DFT results

trigonal Cs2LiScI6 [P-3m1, trigonal]; r2SCAN+rVV10 shifted to the HSE06 gap; refractive index at 589 nm (E ⊥ c) 2.08; index of refraction for c-polarized light (589 nm) 2.09
TlSnCl3 [Cmcm]; r2SCAN+rVV10 shifted to the HSE06 gap; refractive index along the a axis at 589 nm 2.33; RI at 589 nm (along b) 2.26; index of refraction for c-polarized light (589 nm) 2.38
K4BiF [Cmcm]; r2SCAN shifted to the HSE06 gap with spin–orbit coupling; refractive index along the a axis at 589 nm 2.55; RI at 589 nm (along b) 2.74; index of refraction for c-polarized light (589 nm) 2.46
rhombohedral Na8OI3Br3 [R-3m, rhombohedral]; r2SCAN+rVV10 shifted to the HSE06 gap; refractive index at 589 nm (E ⊥ c) 1.71; index of refraction for c-polarized light (589 nm) 1.72
K4Na2BiSb [P-6m2]; r2SCAN+rVV10 shifted to the HSE06 gap; refractive index at 589 nm (E ⊥ c) 3.53; index of refraction for c-polarized light (589 nm) 3.27
orthorhombic C3H4BrN3O3Pb [Pna21, orthorhombic]; r2SCAN+rVV10 shifted to the HSE06 gap; refractive index along the a axis at 589 nm 1.87; RI at 589 nm (along b) 1.89; index of refraction for c-polarized light (589 nm) 1.96
Co2Ti3V(PO4)6 [P1]; r2SCAN+U shifted to the HSE06 gap; principal refractive index at 589 nm (36° from b) 0.93; refractive index n at 54° from [100] (λ = 589 nm) 1.89; principal index of refraction at λ = 589 nm with vibration direction 57° from c 1.89
monoclinic PbV2O6 [C2/m, monoclinic]; r2SCAN+rVV10 shifted to the HSE06 gap; RI at 589 nm (along b) 2.30; principal index of refraction at λ = 589 nm with vibration direction 5° from c 2.34; refractive index n for 589 nm light polarised nearly normal to the b–c plane 2.57